DFT results

We ran r2SCAN+rVV10 on triclinic AgAs₂F₁₂ (space group #2) and found that its electric field gradient V_zz at Ag is -22.9 ×10²¹ V/m², its electric field gradient asymmetry η at the silver nucleus is 0.16, its electric field gradient V_zz at As is 3.93 ×10²¹ V/m², its electric field gradient asymmetry η at the arsenic nucleus is 0.81, its magnitude of the As quadrupole coupling constant is 29.6 MHz and its highest As NQR frequency is 16.3 MHz.